First-principles data

Within r2SCAN, the As1 Y1 Zr1 (100) surface (I4/mmm, no. 139) (4.0 Å film) is found to have a surface energy of 1.5 J/m².
An Au dopant on an Ag site (11-fold site) in Ag6 Al4 Y1 (P-6m2, no. 187) (1 in 18) was studied in rev-vdW-DF2 (remark: doubtful: it includes the strain energy of another functional's geometry), where its substitution energy equals -0.8 eV.